Calculated properties

## reaction Mo(CH2CHCH2)Cp(CO)2(g) + 1/8 (CH3)3CNH2(g) → Mo(s) + 11/4 CH3CCH(g) + 1/8 CH3CN(g) + 2 CO(g)
optB88-vdW//rev-vdW-DF2 results
remark: this method missed its lab check, putting depositions too far uphill
reaction energy (electronic): 6.25 eV
Gibbs reaction energy at 200 °C, all gases at 1 bar each: 2.84 eV
Gibbs reaction energy at 300 °C, all gases at 1 bar each: 2.20 eV
Gibbs reaction energy at 400 °C, all gases at 1 bar each: 1.57 eV